Calculated properties

When Ca replacing Nb in tetragonal Al3Nb (I4/mmm, no. 139) is calculated with r2SCAN, the Bader charge of Ca is 1.03 e, the magnetic moment of Ca is 0 μB, the relaxation volume is 13.1 Å³ and the shortest Ca-Al distance is 2.79 Å.